Calculated properties

According to HSE06, YGaAl2N4 (C2/m) has a calculated band gap of 3.1 eV.
At the PBEsol+D3(BJ) level, Mg2Hg4SSe5 (P3m1) shows a calculated band gap of 0.0 eV.
At the HSE06 level, Y2Pd3ZnSi4 (P-4m2) (under biaxial strain of -2% in the (001) plane) shows a calculated band gap of 0.0 eV.
At the optB88-vdW level, Hf2FeCu3Al2 (P3m1) shows a calculated band gap of 0.0 eV.
At the MS1 level, CeRuSbO (P4/nmm) (with the lattice vectors of CeRuAsO) shows a calculated band gap of 0.0 eV.
At the GW (G0W0 from PBEsol) level, KrF3 (P21/c) (at 1 GPa) shows a calculated band gap of 6.1 eV.
At the HSE06+D3 level, W3Se3S2Te (Cm) shows a calculated band gap of 1.3 eV.
At the HSEsol level, MnCo2Ga3 (P4/mmm) shows a calculated band gap of 0.0 eV.
At the LDA level, ZrNi8 (I4/mmm) (spin-unpolarized) shows a calculated band gap of 0.0 eV.
According to GW (G0W0 from PBEsol), Si2CO6 (C2) has a calculated band gap of 9.2 eV.
According to r2SCAN, Pb4Cd2Se5Te (P-3m1) has a calculated band gap of 0.6 eV.
According to HSE06, Ni2SiO4 (Fd-3m) (remark: doubtful: two programs disagree under PBEsol) has a calculated band gap of 4.6 eV.
According to HSE06, IrAuS4 (P2/m) (under biaxial strain of +1.5% in the (001) plane) has a calculated band gap of 1.2 eV.
According to PBEsol0, In2AlGaSe6 (P1) (+2.25% uniaxial deformation along [001], cell otherwise fixed) has a calculated band gap of 2.5 eV.
At the MS2 level, SrCaHf2O6 (P4/mmm) (with the lattice vectors of SrPbHf2O6) shows a calculated band gap of 4.0 eV.
According to HSE06, InGa4P2As3 (Imm2) (under biaxial strain of -3% in the (001) plane) has a calculated band gap of 1.6 eV.
At the r2SCAN+D3(BJ) level, InAl3S4 (P63mc) (under biaxial strain of +2% in the (0001) plane) shows a calculated band gap of 1.5 eV.
At the HSE06 level, corundum-type gallium sesquioxide (sheared by +2.25% between the [0001] and [11-20] axes) shows a calculated band gap of 4.6 eV. Experiment gives unstrained Ga2O3 (α, corundum, R-3c) a band gap of 5.1 eV.
According to HSE06, Cr3Si (Pm-3n) (+3% biaxial strain in the (001) plane) has a calculated band gap of 0.0 eV. Experiment gives unstrained Cr3Si (A15, Pm-3n) a band gap of 0 eV (metallic, no gap).
According to HSE06, Sc2Te3 (Fddd) (at 2 GPa) has a calculated band gap of 0.4 eV.
According to HSE06, V2Os (P-3m1) has a calculated band gap of 0.0 eV.
According to PBEsol+DMFT, Ni2In3 (P-3m1) ([0001] axis strained uniaxially by -2.4%) has a calculated band gap of 0.0 eV.
According to SCAN, InGa2TeSe2 (P3m1) (under biaxial strain of +2% in the (0001) plane) has a calculated band gap of 0.2 eV.
At the PBE0 level, HgPbTe2 (P63mc) shows a calculated band gap of 1.5 eV.